First-principles data

Cr<sub>2</sub>PaNpO<sub>8</sub> (C2); r²SCAN+U; local magnetic moment on Pa 0.06 μB; local magnetic moment on Np 2.57 μB
MgGaGe (R-3m); HSE06; theoretical energy gap 0.00 eV
V<sub>2</sub>FePtN (P4/mmm); r2SCAN; free-carrier plasma energy without interband screening 4.61 eV; minimum Drude plasma frequency over polarization directions 4.51 eV; first (lowest) plasmon energy 11.32 eV; negative of the ratio of the real to the imaginary part of the permittivity at 633 nm 0.16; percentage of solar radiation absorbed by an opaque slab 38 %; light transmittance τ<sub>v</sub> of a 10 nm layer 21 %
Zn2SnO4 (Cmmm); HSE06; theoretical E<sub>g</sub>^dir 2.59 eV; theoretical band-gap energy (incl. SOC) 2.49 eV; theoretical minimum vertical band gap in the presence of SOC 2.59 eV
Ni<sub>2</sub>Ir<sub>2</sub>Cu (P-1); r2SCAN; total magnetic moment per atom 0.00 Bohr magnetons per atom
SrNi<sub>3</sub>Ir<sub>2</sub> (Cmcm); r2SCAN; V<sub>zz</sub>(Sr) -6.48 ×10²¹ V/m²; asymmetry parameter η of the Sr EFG tensor 0.16; size of the Sr NMR quadrupolar coupling C<sub>Q</sub> 47.8 MHz; highest nuclear quadrupole resonance frequency of strontium 7.94 MHz
YVGe (P4/nmm); r2SCAN; imaginary part of the dielectric constant due to interband transitions at 3 eV 10; imaginary part of the dielectric constant due to interband transitions at 5 eV 9.1
CsHgBr2F (P21/m); r²SCAN+rVV10; average electron effective mass 0.48 m_e
CaPdBi (F-43m); r²SCAN+rVV10; reflectance at 450 nm 38 %; reflectance at 550 nm 24 %; reflectance at 633 nm 11 %; reflectance at 650 nm 10 %
AgAu<sub>3</sub>Ga<sub>2</sub> (C2/c); r2SCAN; imaginary part of the dielectric constant due to interband transitions at 0.5 eV 80; imaginary part of the dielectric constant due to interband transitions at 0.75 eV 58; imaginary part of the dielectric constant due to interband transitions at 1 eV 40; imaginary part of the dielectric constant due to interband transitions at 1.25 eV 37; imaginary part of the dielectric constant due to interband transitions at 1.5 eV 36; imaginary part of the dielectric constant due to interband transitions at 2 eV 23
Ba<sub>2</sub>LaCu<sub>2</sub>CoO<sub>7</sub> (Pmmm); r²SCAN+U; nearest-neighbour Co–O distance 1.79 angstrom; nearest-neighbour Cu–O distance 1.97 angstrom; nearest-neighbour La–O distance 2.51 angstrom; nearest-neighbour Ba–O distance 2.79 angstrom
CaMg<sub>6</sub>Ag<sub>6</sub> (Immm); r2SCAN; mean atomic volume 20.1 Å³/atom